a fit to the RPA's screening (on r²SCAN's bands) gives BeO in P42/mnm a screening parameter of 1.53 Å⁻¹.